Simulation summary

We ran r2SCAN on cubic IrScSb (#216) and found that its elastic constant (C11) is 215 GPa, its elastic constant (C12) is 96.5 GPa and its elastic constant (C44) is 54.1 GPa.
We ran r2SCAN on Ca2NiSn2 (C2/m) and found that its elastic constant (C46) is 2.8 GPa.
When cubic NiTe<sub>2</sub> (nickel ditelluride) (#205) is calculated with r2SCAN, the elastic constant (C11) is 113 GPa, the elastic constant (C12) is 18.5 GPa and the elastic constant (C44) is 43.7 GPa.
When triclinic V<sub>2</sub>AuO<sub>6</sub> (#2) is calculated with r2SCAN+U, the elastic constant (C45) is -4.9 GPa, the elastic constant (C46) is -6.9 GPa and the elastic constant (C56) is -5.3 GPa.
We ran r2SCAN+rVV10 on C18H22N4O8 (P-1) and found that its elastic constant (C11) is 31.5 GPa, its elastic constant (C12) is 10.5 GPa, its elastic constant (C13) is 16.4 GPa, its elastic constant (C22) is 19.5 GPa, its elastic constant (C23) is 17.4 GPa and its elastic constant (C33) is 54.2 GPa.
We ran r2SCAN on triclinic MoTa<sub>2</sub>Ti<sub>4</sub> (#2) and found that its elastic constant (C24) is -3.1 GPa, its elastic constant (C25) is 3.3 GPa, its elastic constant (C26) is -2.1 GPa, its elastic constant (C34) is 6.0 GPa, its elastic constant (C35) is 1.3 GPa and its elastic constant (C36) is 16.2 GPa.
We ran r2SCAN+U on tetragonal Cr<sub>2</sub>Ca<sub>3</sub>O<sub>7</sub> (#139) and found that its elastic constant (C11) is 258 GPa, its elastic constant (C12) is 120 GPa, its elastic constant (C13) is 110 GPa, its elastic constant (C33) is 312 GPa, its elastic constant (C44) is 88.7 GPa and its elastic constant (C66) is 93.8 GPa.
When monoclinic MoZr<sub>2</sub>Ba<sub>3</sub>O<sub>9</sub> (#12) is calculated with r2SCAN+U, the elastic constant (C44) is 106 GPa, the elastic constant (C55) is 105 GPa, the elastic constant (C66) is 89.1 GPa, the elastic constant (C15) is -13.5 GPa, the elastic constant (C25) is 13.8 GPa and the elastic constant (C35) is 9.2 GPa.